Computed values

[DD-PBE0] interstitial hydrogen in amorphous indium gallium zinc oxide (In:Ga:Zn = 5:1:6), mean over samples (remark: a learned potential made the glass; not checked against measurements; some of its traps are shallow in r2SCAN, and may ionise in a larger cell): transition level below conduction band (+1/-1, between each charge's most stable site) = -0.36 eV